Computed values

r²SCAN with HSE06 band edges predicts that a largely disordered La3Pt/ZrO2 stack (remark: a learned potential made the glass; doubtful) has a Schottky barrier Φp of 4.348 eV.

r²SCAN+rVV10 predicts that orthorhombic GeF2(100) deposited on polar orthorhombic ZrO2(100) has a W_sep of 0.91 J/m2, a minimum distance across the interface d_min of 1.89 Å and an interface dipole Δ of 0.13 eV.

r²SCAN+rVV10 with HSE06 band edges gives R-3m Ca2PI(10-14) on P4/nmm AgLaOS(102) a valence-band offset (film minus the substrate) of 0.60 eV and a conduction-band offset (film minus the substrate) of 0.54 eV.

r²SCAN with HSE06 band edges gives the Ge(001)–TiZn3 interface (remark: this method failed its lab check) a Schottky barrier Φn of 0.43 eV and a Schottky barrier Φp of 0.22 eV.

r²SCAN with HSE06 band edges predicts that the Si(110)–YZn3 interface (remark: this method failed its lab check) has a Schottky barrier Φn of 0.36 eV and a Schottky barrier Φp of 0.76 eV.

r²SCAN+rVV10 gives Fd-3m HfMo2(100) on Pnma CuSbS2(100) a minimum distance across the interface d_min of 2.34 Å and an interface dipole Δ of -0.93 eV.

r²SCAN+rVV10 predicts that KBr(110) with a Fe(110) overlayer (remark: this method failed a lab check: a work of adhesion's change between two substrates) has a W_sep of 0.61 J/m2, a metal–substrate work of adhesion Wa (not exceeding 2σ_metal) of 0.61 J/m2 and a Young–Dupré contact angle of 142 deg.

r²SCAN+rVV10 predicts that tetragonal SnO2(101) deposited on zircon-type HfSiO4(110) has a W_sep of 2.18 J/m2, a minimum distance across the interface d_min of 1.65 Å and an interface dipole Δ of -0.50 eV.

r²SCAN+rVV10 with HSE06 band edges predicts that Pm-3m ScRh3(111) on C2/c CaGa4O7(100) (remark: this method failed a lab check: a barrier's change between two metals on one substrate) has a Schottky barrier Φn of 0.61 eV and a Schottky barrier Φp of 3.88 eV.

r²SCAN with HSE06 band edges gives largely disordered Ca3Zr on amorphous HfSiO4 with 4.5 O/nm² between them (remark: a learned potential made the glass; doubtful) a Schottky barrier Φp of 5.045 eV.

r²SCAN+rVV10 predicts that cubic LaSe(100) deposited on hexagonal NbN(10-10) has a W_sep of 1.96 J/m2, a minimum distance across the interface d_min of 2.42 Å and a contact potential difference Φ(film) − Φ(substrate) of -3.29 eV.

r²SCAN+rVV10 predicts that La2O3(0001) with a Pt3Sn(111) overlayer (remark: this method failed a lab check: a work of adhesion's change between two substrates) has a W_sep of 1.13 J/m2, a metal–substrate work of adhesion Wa (not exceeding 2σ_metal) of 1.13 J/m2 and a Young–Dupré contact angle of 110 deg.